First-principles data

| Formula | Method | Total-energy difference E − E_Fd-3m [meV atom⁻¹] |
|---|---|---|
| 4H-SnS2 | PBE+D3 | -2.95 |